DFT results

Compound, Case, Functional, Remark, Oxygen-17 quadrupolar coupling C_Q [MHz]
amorphous InGaZnO4 (cooled at 270 K/ps), "O atom (bonded to 1 In and 2 Ga at 1.84 to 2.23 Å), defect-free, quenched sample 1", LAK on r²SCAN geometries, such values missed their lab check; a learned potential made the glass, 4.48